Calculated properties

GGA-PBEsol gives the (11-20) Mo<sub>3</sub>Ru<sub>3</sub>Co surface (space group #160) (5.4 Å thick film) a vacuum work function of 4.37 eV.
GGA-PBEsol predicts that a (100) slab of LaMnAs (thickness ≈ 8 Å, indices referred to the ordered cell) has a vacuum work function of 2.72 eV.
GGA-PBE predicts that the (110) CoRh surface (space group #123) (5.6 Å thick film) has a vacuum work function of 4.84 eV.
r²SCAN predicts that the (100) BaNiS<sub>2</sub> surface (space group #129) (6.6 Å thick film) has a vacuum work function of 3.95 eV.
r²SCAN predicts that the (100) orthorhombic Ni<sub>3</sub>Sn<sub>2</sub> surface (10.6 Å thick film) has a vacuum work function of 4.64 eV.
Experiment gives CrSi2 (P6222) a work function of 3.78 eV. GGA-PBE gives the (0001) hexagonal chromium disilicide surface (6.4 Å thick film) (remark: doubtful) a vacuum work function of 4.27 eV.
GGA-PBE predicts that a 2D sheet of TiPtSe<sub>2</sub>Te<sub>2</sub> (space group #156) (1-layer) (remark: doubtful) has a vacuum work function of 5.05 eV.
GGA-PBE predicts that the (010) WMoGe<sub>2</sub>Si<sub>2</sub> surface (space group #38) (7.0 Å thick film) has a vacuum work function of 4.32 eV.